First-principles data

Bi4Ag4PbCa3 [#8] was studied in PBEsol, where its mean distance from Ca to its 14 nearest neighbours equals 3.466 Å and its mean distance from Pb to its 14 nearest neighbours equals 3.474 Å.